First-principles data

Crystal & Space group & Case & Theory & Computed bandgap [eV] & experimental value \\
\hline
SnAu & Pm3̄m & (110) slab, 9.9 Å film & hybrid DFT (HSE06) & 0.00 & bulk SnAu (B8_1, P63/mmc): band gap = 0 eV (a metal, no gap) \\
CaYPt₄Sn₂ & P6̄m2 & (112̄0) slab, 6.8 Å film & hybrid DFT (HSE06) & 0.00 & - \\
ordered Ag₂Si₀.₅Ge₀.₅S₃ & Cm & - & hybrid DFT (HSE06) & 2.05 & - \\
CsNaCdO₂ & C2/c & - & SCAN+rVV10 & 1.94 & - \\
CdCN₂ & I4̄2d & (110) slab, 6.9 Å film & hybrid DFT (HSE06) & 3.82 & - \\
Sr2PdGe2 & C2/m & (010) surface, 6.6 Å film & DFT (r2SCAN) & 0.00 & - \\
In₃Al₂NP₄ & Cm & - & hybrid DFT (HSE06) & 1.26 & - \\
ordered Cd₀.₆Hg₀.₄Se₀.₄S₀.₆ & Imm2 & - & hybrid DFT (HSE06) & 1.09 & - \\
ordered AgCd₁.₅Hg₀.₅AlS₄ & Pm & - & PBE0 & 2.56 & - \\
MnN & I4/m & (110) slab, 15.8 Å film & DFT-LDA & 0.00 & - \\
Mo₃S₃SeTe₂ & Cm & - & DFT-LDA & 0.69 & - \\
Co₂V₂O₇ & C2/m & (010) slab, 8.5 Å film & hybrid DFT (HSE06) & 3.38 & - \\